Computed values

## RuCoGaGe [F-43m]
DFT-r2SCAN results
lattice parameter along the a axis: 5.880 angstrom
ρ: 9.880 g/cm3
mean nearest-neighbor separation: 2.546 angstrom

## CdAgLaSb2 [No. 156], at 4 GPa
DFT-HSE06 results
calculated direct band gap: 1.120 eV